Simulation summary

CaInSn2Te4 (P2/m) / r2SCAN+rVV10 / bulk modulus K 45 GPa